Simulation summary

WReS4, sheet by PET-OMat-S (machine-learned potential) => ΔEf -0.61 eV per atom